crystal; symmetry; method; lightness in the CIE L*a*b* color space; CIELAB a*; color parameter b*; C* (CIELAB color)
AlAuCu2; I4/mmm; r2SCAN; 82; 6; 4; 7
CN7Ta8; Fm-3m; r2SCAN; 94; 1; 1; 2